Simulation summary

| crystal | system | functional | remark | Ga 2p core-level shift (CLS) from the mean Ga binding energy in the pristine film [eV] |
|---|---|---|---|---|
| indium gallium oxide (amorphous, 1 In per 2 Ga) | Ga atom (neighbours O at 1.84, 1.90 and 1.94 Å; H at 1.53 Å; nearest metal Ga at 3.02 Å; 1.53 Å from the defect) at an O vacancy holding one H (charge -1; as H on metal; the missing O was bonded to 3 Ga; nearest metals Ga at 1.6 Å, In at 2.2 Å, Ga at 2.3 Å, Ga at 2.9 Å and Ga at 3.4 Å) | r2SCAN ΔSCF | not checked against measurements; a learned potential made the glass; metals trap two of the electrons, and in HSE06 such forms are almost never as stable as charge +1; without the cell's charged background, about 0.2 eV higher per unit of positive charge | -0.35 |
| amorphous Ga-Zn oxide (Ga:Zn = 1:2) | Ga atom (neighbours O at 1.81, 1.84, 1.89 and 1.96 Å; nearest metal Zn at 2.78 Å; 2.93 Å from the defect) at interstitial H (charge +1; as a hydroxyl; nearest metals Ga at 2.4 Å, Zn at 2.5 Å, Zn at 2.6 Å, Zn at 2.8 Å and Ga at 2.9 Å) | HSE06 ΔSCF on r2SCAN geometries | not checked against measurements; a learned potential made the glass; includes a lasting rearrangement of the glass; without the cell's charged background, about 0.2 eV higher per unit of positive charge | 0.55 |
| amorphous indium gallium zinc oxide with an atomic ratio of In:Ga:Zn = 1:3:2 | Ga atom (with a share of the trapped electrons; neighbours O at 1.90, 1.91 and 1.96 Å; nearest metal Zn at 2.43 Å; 1.75 Å from the defect) at an O vacancy with one H 3.9 Å away (charge -1; as H on metal; the missing O was bonded to 2 Ga and 1 Zn; the metals nearest to the vacant site are Zn at 1.2 Å, Ga at 1.8 Å, Ga at 2.2 Å, Zn at 3.1 Å and Zn at 3.6 Å) | LAK ΔSCF on r2SCAN geometries | not checked against measurements; a learned potential made the glass; metals trap two of the electrons, and in HSE06 such forms are almost never as stable as charge +1; includes a lasting rearrangement of the glass; without the cell's charged background, about 0.2 eV higher per unit of positive charge | -0.45 |
| amorphous Ga2O3 | Ga atom (neighbours O at 1.82, 1.84 and 1.88 Å; H at 1.58 Å; nearest metal Ga at 3.03 Å; 1.58 Å from the defect) at an O vacancy holding one H (charge +1; as H on metal; the missing O was bonded to 3 Ga; nearest metals Ga at 1.7 Å, Ga at 1.9 Å, Ga at 2.3 Å, Ga at 3.0 Å and Ga at 3.7 Å) | LAK ΔSCF on r2SCAN geometries | not checked against measurements; a learned potential made the glass; without the cell's charged background, about 0.2 eV higher per unit of positive charge | 0.31 |